Q: What does DFT-r2SCAN give for spinel mercury chromium sulfide?
A: The formation energy from the elements is -0.85 eV atom⁻¹.